Calculated properties

- Co3ZnGa4 [Pmmm, No. 47]: DFT (r2SCAN) density ρ 8.64 g/cm3, E_compound − E_competing phases 114 meV/atom, cohesive energy Ec 3.44 eV atom⁻¹, D(EF) 0.21 per eV per atom
- ordered MgSn0.5Ge0.5N2 [Pmn21, No. 31], Li_i: a hydrogen-like model (on r2SCAN's band mass) (remark: a hydrogen-like estimate) donor energy level below the bottom of the conduction band 0.03 eV, ionisation energy of the defect's deepest level with respect to the closer band edge 0.03 eV
- Zr6Nb2O17 [C2, No. 5]: hybrid DFT (HSE06) computed Eg^dir 4.55 eV
- GdAg2 [I4/mmm, No. 139]: DFT (r2SCAN) density ρ 9.49 g/cm3, E_compound − E_competing phases -25 meV/atom, cohesive energy Ec 3.50 eV atom⁻¹, D(EF) 0.36 per eV per atom
- (001) Sr2HfS4 surface [Pbca, No. 61]: DFT (r2SCAN) surface energy per unit area 0.44 J m⁻²
- (110) CdSnSbP surface [Cc, No. 9]: HSE06, as a correction to r2SCAN+rVV10 HSE06 ionization potential 4.55 eV, depth of the HSE06 conduction band edge below the vacuum level at the most stable surface 3.76 eV
- Ba4Nb2O9 [P63/m, No. 176]: DFT (r2SCAN) density ρ 5.49 g/cm3, E_compound − E_competing phases -5 meV/atom, cohesive energy Ec 6.23 eV atom⁻¹
- La3Pt4Ga7 [C2/m, No. 12]: r2SCAN+rVV10 cell volume per atom 19.4 Å³ per atom
- (110) monoclinic FeGe surface: DFT (r2SCAN) work function Φ 4.77 eV
- Lu2CTe [P63/mmc, No. 194]: r2SCAN+rVV10 net magnetization 0.00 μ_B/atom
- (101) NiCuZn2 surface [P4/mmm, No. 123], nonmagnetic calculation: DFT (r2SCAN) surface energy per unit area 1.60 J m⁻²
- Al2GeTe [P-3m1, No. 164]: r2SCAN+rVV10 density ρ 3.84 g/cm3, E_compound − E_competing phases 112 meV/atom, cohesive energy Ec 3.65 eV atom⁻¹